Computed values

At the r2SCAN+rVV10//rev-vdW-DF2 level, the reaction Ir(EtCp)(chd)* + O* → Ir(chd)* + cyclo[C(CH2CH3)(O)CHCHCHCH]* on Ir(111) precovered with 5.0 O per nm² (1.61 nm² cell, chd: 1,3-cyclohexadiene) (remark: the same calculation in rev-vdW-DF2 missed its lab check on clean surfaces' barriers; an adsorbed state may be short-lived; the path may rise further; only an estimate, as no saddle converged) shows a transition-state energy relative to the separately adsorbed reactants of 1.08 eV.